## tantalum nitride (TaN) (P63/mmc), same cell size and shape as MoN
DFT (PBEsol) results
density of states N(E) averaged over approximately EF ± 0.2 eV: 0.265 states/eV per atom

## Ti3V2N5 (R-3m), ε_[0001] = +1%, uniaxial
DFT (r2SCAN) results
axial stress under uniaxial loading (tensile positive): 4.249 GPa

## Au7Cu3 (C2)
EAM (force field) results
cell volume per atom: 15.6 Å³/atom

## YBiSc2In2N6 (C2), under 2 GPa
SevenNet-0 (machine-learned potential) results
cell volume per atom: 13.3 Å³/atom

## Co2Ni3Cu2 (Cm)
PET-OMat-S (machine-learned potential) results
cell volume per atom: 11.1 Å³/atom

## Sc3Ga2AlN6 (Cm), (100)-plane biaxial strain: -0.8%
DFT (PBEsol) results
hole eff. mass (directional harmonic avg.): 0.831 m₀

## Hf2Zr2NbN5 (R-3m)
DFT (PBE) results
density of states N(E) averaged over approximately EF ± 0.2 eV: 0.312 states/eV per atom

## ordered NiGe0.5Si0.5 (P21/m), +2.4% equibiaxial strain in (001), other strain components zero
DFT-LDA results
calculated bandgap energy: 0.00 eV

## Ta2NbWO8 (C2/m), C2/m order
DFT (PBE) results
cell volume per atom: 11.8 Å³/atom

## ordered Si0.5Sn0.5 (Cm), +2% equibiaxial strain in (010), other strain components zero
DFT (PBEsol) results
density of states N(E) averaged over approximately EF ± 0.2 eV: 0.068 states/eV per atom
strain energy per atom: 8.825 meV atom⁻¹
⟨σ∥⟩ (tension positive): 2.669 GPa

## ErZrC2 (R-3m)
SevenNet-0 (machine-learned potential) results
remark: without LO-TO splitting
highest optical phonon frequency at Γ: 637 1/cm

## SrPbNbTiO6 (I-4)
SevenNet-l3i5 (machine-learned potential) results
formation enthalpy: -2.53 eV per atom